With r2SCAN+rVV10, we obtain for polar orthorhombic (Pca21) Hf0.5Zr0.5O2 with Si on 6.25% of the cation sites and uncompensated vacancies on 1.56% of the O sites (stress-free, one quasi-random Hf15Zr15Si2O63 cell, uniform polarization reversal with oxygen crossing the cation planes, through Pbcm) a transition-state cell volume normalised by the number of cation sites of 32.74 Å³ and a calculated E_g (at the transition state) of 3.0 eV.
With r2SCAN+rVV10, we obtain for the polar Pca2₁ phase of ZrO₂ with 6.25 cat.% Ba and compensating vacancies on 3.12% of O sites ((111) film at -2% biaxial strain, one quasi-random Zr30Ba2O62 cell, uniform polarization reversal with oxygen crossing the cation planes, through Pbcm) a transition-state cell volume normalised by the number of cation sites of 33.51 Å³ and a calculated E_g (at the transition state) of 3.9 eV.
With r2SCAN+rVV10, we obtain for ZrO₂ (polar orthorhombic, No. 29) doped with Ca and Ta on 6.25% and 12.5% of the cation sites respectively (stress-free, one quasi-random Zr26Ta4Ca2O64 cell, lowest unconstrained path found for polarization reversal in 32 formula units) a transition-state cell volume normalised by the number of cation sites of 33.83 Å³ and a calculated E_g (at the transition state) of 4.2 eV.
Calculations on Y/V co-doped orthorhombic Pbcn HfO₂ with 9.38% Y and 9.38% V on the cation sites (stress-free, one quasi-random Hf26Y3V3O64 cell) with r2SCAN+rVV10 yield an average volume per cation of 35.94 Å³.